| formula | symmetry | theory | formation energy [eV/atom] |
|---|---|---|---|
| GaSc2As | Cmcm, orthorhombic | DFT (r2SCAN) | -1.13 |
| PdV2N | P63/mmc, hexagonal | DFT (r2SCAN) | -0.81 |
| VAl2O5 | Cmcm, orthorhombic | DFT (r2SCAN) | -3.02 |
| Co7Mn | Fm-3m, cubic | DFT (r2SCAN) | 0.00 |